When N on O's site next to N on O's site in cubic Y2O3 in Ia-3 (charge +2, C2 symmetry, local vibrational mode: the only one, mainly a stretch of N-N) is calculated with RPBE at r2SCAN's lattice (remark: its lab check passed, but had no case like this), the mode frequency (harmonic) is 1407 cm^-1. We ran PBEsol at r2SCAN's lattice on a substitutional oxygen dopant neighboring a substitutional oxygen dopant in C in #227 (charge -2, C2h symmetry, atom: the other of the defect's two O, with 2 C as neighbours) and found that its highest local vibrational mode (LVM) frequency with only this atom allowed to move is 959 cm^-1. When Zn replacing Al near the interface of an amorphous Al2O3 layer on amorphous InGa3Zn2O8 (1.5 Å into the amorphous Al2O3 from interface 1, at a site bonded to 4 O, Fermi level at the VBM of amorphous InGa3Zn2O8, against hcp Zn and fcc Al) is calculated with r²SCAN (remark: one site in one model; not checked against measurements), the formation energy of the defect with charge q = -1 is 5.70 eV. We ran rev-vdW-DF2 on atomic Cl adsorbed on Si-terminated Mo3Si(110) precovered with 14.8 F per nm² (1.35 nm² cell) (remark: the surface itself rearranges; the layer has a lower arrangement that the search missed; may include a further rebuilding of the surface) and found that its adsorbate net charge from Bader charge analysis is -0.48 e, its ΔΦ_ads is -0.02 eV and its highest harmonic vibrational frequency of the adsorbate is 258 cm^-1. We ran RPBE ΔSCF on r2SCAN+rVV10 geometries on an N atom (bonded to 3 C and Al) of intact adsorbed AlH3(NMe3) on bare Rh(111) surface (at a coverage of 1.01/nm²) (remark: not checked against measurements; partly dissociated, with a bond stretched by over 18%; the hole is probably overscreened in this small cell) and found that its core-level N 1s binding-energy shift (relative to N bonded to 3 C and Al in gaseous AlH3(NMe3), after adding the adsorbate-free surface's work function) is 0.66 eV. We ran DD-r2SCAN on a missing oxygen atom neighboring a calcium atom occupying a gallium lattice site in β-Ga2O3 (CN(Ga site) = 4 O at 1.84 Å on average, CN(O site) = 3 Ga at 1.91 Å on average, total moment 2 μ_B in the +3 charge state and 1 μ_B in the +2 charge state) (remark: such values missed their lab check) and found that its free-to-bound emission linewidth at 0 K (electron capture in charge state +3) is 0.59 eV. When an iron interstitial defect in hexagonal GaN (net spin moment: 5 μB for charge +3, 4 μB for charge +2) is calculated with DD-r2SCAN + one-dimensional multiphonon theory with HSE06 coupling (remark: other routes probably dominate; the repulsion is overstated; depends on where the coupling is taken; such values missed their lab check badly, and real capture can be far faster), the hole capture cross section by direct multiphonon emission at 300 K for the defect in charge state +2 is 7.9e-22 cm². When Br on O's site in tetragonal BaTiO3 in P4mm (on the 1b site with 2 Ti neighbours at a mean 2.05 Å) is calculated with r2SCAN with HSE06 band edges (remark: the perfect host is probably unstable at 0 K; a further charge may be stable; this method missed its lab check), the max. stable charge state q is 1 e and the minimum stable charge q_min is 0.00 e. When a phosphorus atom occupying a silicon lattice site neighboring a phosphorus atom occupying a silicon lattice site in Si2N2O in #36 (charge +1, spin 1/2, about C1 symmetry, nucleus: P with 3 N at 1.66 to 1.67 Å, part of the defect and with the most spin) is calculated with DD-PBE0 on HSE06 geometries (remark: this charge is never the stable one; the isotropic part lacks core polarization), the ³¹P Fermi contact hyperfine constant is 3536 MHz and the dipolar ³¹P hyperfine coupling T (A∥ = A_iso + 2T) is 184 MHz. We ran r²SCAN on interstitial O in amorphous InGaZnO4 (cooling rate of 3 × 10¹² K/s) (at a site where it rests at charge 0 as a peroxide ion, with O bonded to Ga at 2.01 Å, In at 2.19 Å, In at 2.30 Å, and O bonded to Zn at 1.96 Å, In at 2.42 Å, Fermi level at the conduction band minimum, against ½O2) (remark: a learned potential made the glass; not checked against measurements, and a related check on crystals missed; one site in one model) and found that its formation energy at charge 0 is 1.02 eV and its formation energy at charge -2 is -0.56 eV. We ran BEEF-vdW + harmonic transition-state theory on rescaled rev-vdW-DF2 geometries and vibrations on inward hopping of N at the Mo (111) facet (N overlayer of areal density 9.7 nm⁻² (5 atoms per cell), most weakly held atom penetrating from its optimal site on the surface to its optimal site no more than 2.15 Å beneath it, remainder left adsorbed) (remark: not checked against measurements; the layer reconstructs the surface, and other reconstructions may be lower; a whole plane shifted sideways, so it may depend on the slab's size; rough, as the saddle is mainly a motion of other atoms; the saddle leads to a state with another adatom moved) and found that its log₁₀[k(200 °C)/s⁻¹] is -10.1, its log₁₀[k(300 °C)/s⁻¹] is -6.0 and its log₁₀[k(400 °C)/s⁻¹] is -3.2. We ran r²SCAN on a manganese atom occupying a titanium lattice site in rutile (TiO2) (net spin moment: 3 μB for charge 0, 4 μB for charge -1) (remark: depends on the cell's size; from an extrapolated curve; such barriers missed their lab check, and real ones can be far lower) and found that its classical electron trapping barrier from configuration-coordinate potential energy curves, defect charge 0 before capture is 0.01 eV. We ran PBEsol ΔSCF on r2SCAN+rVV10 geometries on a surface Ru atom (bonded to 9 Ru, and to C of the adsorbate; level with the adsorbate-free surface's top heavy atom; one of 2 alike) beside intact adsorbed Mo(C6H6)2 on bare Ru(0001) surface (at a coverage of 0.99/nm²) (remark: its lab check passed, but had no case like this; partly dissociated, with a bond stretched by over 18%; at best metastable, as a reacted form is lower) and found that its Ru 3d5/2 binding energy (referenced to the Fermi level, calibrated to one measured line) is 279.71 eV and its ΔE_B(Ru 3d5/2) relative to the substrate line is -0.28 eV. We ran PBE0-D3(BJ)/SMD//B3LYP-D4 on oxidation of SiH2(SiH3)-H at its Si-H bond by H2O2 with added HF in aqueous solution (cluster model of Si) (3 additional explicit water molecules, 1 M preassociated etchant, stepwise oxidation) (remark: this method missed its lab check) and found that its Gibbs free energy of activation ΔG‡ at 25 °C for the greatest climb from the reactants or any previously reached minimum is 129.9 kJ/mol and its log10 of the reaction rate per bond in 1/s from the Eyring equation at 25 °C with the preassociated etchant complex at 1 M is -10.0. We ran RPBE//rev-vdW-DF2 on the reaction Ir(MeCp)(cod)* → Ir(cyclo[C(CH2)CHCHCHCH])(cod)* + H* on Ir(111) precovered with 5.0 O per nm² (1.61 nm² cell, cod: 1,5-cyclooctadiene) (remark: any barrier to entering the layer is left out) and found that its E_TS relative to the gas-phase reactant is 1.16 eV. When a Si atom (in C4H13N2Si; bonded to H and 2 N, and to O of the surface) of the adsorbed product of the step O-H* + SiH(NMe2)3 → O-SiH(NMe2)2* + HNMe2 on hydroxylated m-HfO2(-111) with 2.3 terminal OH, 2.3 bridging OH and 2.3 H2O per nm² (at a coverage of 0.76/nm²) is calculated with PBEsol ΔSCF on r2SCAN+rVV10 geometries (remark: not checked against measurements; the product may have lower forms), the core-level Si 2p3/2 binding-energy shift relative to Si bonded to H and 3 N in gaseous SiH(NMe2)3 is -0.23 eV. We ran r2SCAN molecular dynamics on one impact of a neutral 25 eV Ar atom on β-Si3N4(0001) with 6.0 NH2 and 6.0 NH per nm², after 6.0 exchanges per nm² of NH2 for Cl (incident along the normal, aimed at a point 0.1 Å from the highest Si atom, on a line that passes 1.00 Å from Cl 1.7 Å above the top and 0.10 Å from Si 0.1 Å below the top, slab at 0 K, depths below the host's highest atom, negative above it) (remark: one trajectory, not a mean) and found that its depth coordinate of the projectile at time 1.2 fs is -5.25 Å, its depth coordinate of the projectile at time 7.1 fs is -4.60 Å, its depth coordinate of the projectile at time 13 fs is -3.96 Å, its depth coordinate of the projectile at time 19 fs is -3.34 Å, its depth coordinate of the projectile at time 24.2 fs is -2.90 Å and its depth coordinate of the projectile at time 27.1 fs is -2.70 Å. We ran HSE06 ΔSCF on an O atom (bonded to 3 Al at 1.74 to 1.84 Å; 2.1 Å from the defect's centre; 1.8 Å into the amorphous Al2O3 from the interface) at an O vacancy (charge 0; 0.5 Å into the amorphous Al2O3 from the interface) in a stack of amorphous SiO2 with an amorphous Al2O3 overlayer (remark: atoms' shifts narrowly missed their lab check; one small model of the interface) and found that its O 1s BE shift (reference: mean peak position inside the amorphous Al2O3, defect absent) is 0.15 eV. When a ferroelectric Pca2_1 ZrO2(001) film sandwiched between Mo(110) electrodes under short-circuit conditions (8 cation planes thick, bcc Mo strained to fit the film, abrupt single-domain model, polarization counted from cubic fluorite, with 1/2 O removed and 1/2 N added for each outermost cation at its top interface, polarized away from the top interface, planes counted from the interface that the polarization points away from) is calculated with r2SCAN+rVV10 (remark: not checked against measurements), the DOS at the Fermi level in cation layer 7 is 0.0070 per eV per cation and the DOS at the Fermi level in cation layer 8 is 0.14 per eV per cation. When the second transition state in the aqueous cleavage of the Si-O bond of SiF-O at a corner of the prism Si6O9, on the edge between its two triangles, whose other corners bear H (a cluster model of SiO2) by OH⁻ (3 further explicit waters, etchant at 1 mol/L, associative path; at this point: Si-O breaks) is calculated with B3LYP-D4/C-PCM, the Si–O(leaving group) distance is 2.401 Å and the modulus of the imaginary frequency ω_i is 135 cm^-1. When a single W adatom on Ta(110) with Mg in a quarter of its top layer is calculated with transition-state theory on r2SCAN+rVV10 (remark: not checked against measurements; the search for paths was incomplete; the adatom is metastable, as it's lower once it enters or rearranges the surface; a saddle lies slightly off the traced path; the added element's arrangement is assumed), the surface-diffusion hop rate per path, lowest-barrier direction, 25 °C is 3.7e-21 s⁻¹, the surface-diffusion hop rate per path, lowest-barrier direction, 100 °C is 1.6e-14 s⁻¹, the surface-diffusion hop rate per path, lowest-barrier direction, 250 °C is 5.8e-07 s⁻¹ and the surface-diffusion hop rate per path, lowest-barrier direction, 400 °C is 0.0089 s⁻¹. We ran PBEsol on the band of the antisymmetric Si-Cl stretch of Cl bonded to Si (one mode per cell) at the reacting site after the step SiH2Cl2(g) → SiHCl2* + H* (at an adatom and the nearest rest atom (bare Si and bare Si)) on adsorbate-free Si(111)-2×2 surface with adatoms (cell area 1.5 nm²) (remark: not checked against measurements; the product may have lower forms) and found that its infrared intensity per cell for polarization perpendicular to the surface is 0.5 km/mol. We ran r²SCAN on a Ga atom (bonded to 4 O; 3.44 Å from the defect) at an O vacancy (charge +2; the missing O was bonded to 2 In and 1 Zn; nearest metals Zn at 2.3 Å, In at 2.3 Å, In at 2.8 Å, In at 3.1 Å and In at 3.2 Å) in amorphous phase of In-Ga-Zn-O with 2:1:3 cation stoichiometry (remark: not checked against measurements; a learned potential made the glass; without the cell's charged background, about 0.2 eV higher per unit of positive charge; with the core hole its sign may differ) and found that its initial-state gallium 1s core-electron binding energy minus its mean value in the film without defects is 0.21 eV and its defect-induced initial-state shift in the Ga 1s binding energy of the same atom is -0.08 eV. When F on O's site next to a vacancy of Zr in ZrSiO4 in I41/amd (charge -1, atom: F with 1 Si at 1.62 Å and 1 Zr at 2.45 Å, part of the defect) is calculated with r2SCAN ΔSCF (remark: such values missed their lab check, which had only other elements), the F 1s core-level binding energy shift relative to substitutional F on the O site in charge state +1 is -1.69 eV, the initial-state contribution to the F 1s core-level shift relative to substitutional F on the O site in charge state +1 is -1.79 eV and the final-state contribution to the F 1s core-level shift relative to F on the O site in charge state +1 is 0.10 eV. When a Cl atom (in Cl5Si2; bonded to Si; one of 5 alike) of the adsorbed product of the step N-H* + Si2Cl6 → N-Si(SiCl3)Cl2* + HCl (SiCl3 = trichlorosilyl) on α-cristobalite SiO2(101) with a surface NH2 density of 4.9 nm⁻² (at a coverage of 0.61/nm²) is calculated with r2SCAN ΔSCF on r2SCAN+rVV10 geometries (remark: its lab check passed, but had no case like this; one of several forms of this termination; the surface is metastable, as it has a lower form; the product may have lower forms), the Cl 2p3/2 binding energy (referenced to the vacuum level of the adsorbate-free surface, calibrated to one measured line) is 204.91 eV. We ran r²SCAN on the metal atom (of those within 4 Å) whose 1s level changes most at an O vacancy (charge +2) in amorphous phase of In-Ga-Zn-O with 2:3:1 cation stoichiometry (remark: such values missed their lab check, which had only other elements; a learned potential made the glass; some sites include a lasting rearrangement of the glass) and found that its mean abs(C_Q) of ¹¹⁵In over 14 sites where the atom is In is 286 MHz, its magnitude of the ¹¹⁵In NQCC C_Q, lowest of 14 In-occupied sites is 181 MHz, its largest ¹¹⁵In NMR quadrupolar coupling magnitude C_Q among 14 sites where the atom in question is indium is 666 MHz, its spread (1 s.d.) in the absolute value of the nuclear quadrupole coupling constant C_Q of ¹¹⁵In among 14 sites where the atom is indium is 119 MHz, its unsigned ¹¹⁵In QCC (C_Q), avg. of the 4 sites with In–O CN of 4 is 364 MHz and its unsigned ¹¹⁵In QCC (C_Q), avg. of the 9 sites with In–O CN of 5 is 248 MHz. We ran transition-state theory on PBEsol on a single Nb atom adsorbed on Al(100) (remark: the same calculation in r2SCAN+rVV10 missed its lab check on barriers; the adatom is metastable, as it's lower once it enters or rearranges the surface; functionals disagree on its spin; the prefactor is assumed, and may be tenfold off) and found that its site-exchange rate per path with a top-layer atom, 25 °C is 2.6e+10 s⁻¹, its site-exchange rate per path with a top-layer atom, 100 °C is 9.7e+10 s⁻¹ and its site-exchange rate per path with a top-layer atom, 250 °C is 4.8e+11 s⁻¹. We ran PBEsol on rescaled r2SCAN geometries on a free-standing (001) slab, 0.79 nm thick, of W2N in #141 (slab of 12 atomic layers cleaved to leave W 0.14 Å above the underlying N plane on each face) (remark: this method missed its lab check on elements' work functions) and found that its workfunction ϕ is 3.96 eV. When Pca2₁ Hf0.5Zr0.5O2 with 3.12% Ba on cation sites, compensated by vacancies on 1.56% of O sites (biaxially strained (0%) (001) film, single Zr16Hf15BaO63 SQS, coherent polarization reversal, O-crossing path through Pbcm (cation planes traversed)) is calculated with PBEsol (remark: the same calculation in r2SCAN+rVV10 missed its lab check; real films switch at far lower fields), the intrinsic switching field from the maximum slope of the energy path, forward is 18.0 MV/cm and the intrinsic coercive field from max. dE/dP along the path, backward switching is 16.9 MV/cm. When an In atom (bonded to 5 O; 2.57 Å from the defect) at an O vacancy holding one H (charge +1; as H on metal; the missing O was bonded to 2 In and 1 Zn; nearest metals Zn at 1.8 Å, In at 2.1 Å, In at 2.6 Å, In at 3.7 Å and Zn at 3.8 Å) in indium zinc oxide (amorphous, 2 In per 1 Zn) is calculated with HSE06 on r2SCAN geometries (remark: such values missed their lab check, which had only other elements; a learned potential made the glass; includes a lasting rearrangement of the glass), the C_Q (e²qQ/h) of ¹¹⁵In is 295 MHz. When Ga on Al's site next to Hf on Al's site in wurtzite AlN in P63mc (in its lowest form at each charge) is calculated with DD-r2SCAN (remark: not checked against measurements), the charge-state transition level (+1/0) referenced to the VBM is 5.45 eV, the dε(+1/0)/dP, referenced to the VBM is 10 meV/GPa and the pressure dependence of the (+1/0) level depth below E_C, d(E_C − E_T)/dP is 33 meV/GPa. We ran PBE0-D3(BJ)/SMD//B3LYP-D4 on the Ge-H bond cleavage of cluster GeH2(GeH3)-H (Ge model) by OH⁻(aq) with N(CH3)4⁺(aq) (3 extra explicit H2O, [preassociated etchant] = 1 M, direct route, no adduct) (remark: this method missed its lab check) and found that its Gibbs free energy of the reactant complex relative to the separated reactants at 25 °C is 23.6 kJ/mol, its Gibbs energy with respect to the infinitely separated reactants of the intermediate with the bond cleaved and a new group attached to the centre at 25 °C is 106.0 kJ/mol and its Gibbs free energy of the product complex relative to the separated reactants at 25 °C is 17.7 kJ/mol.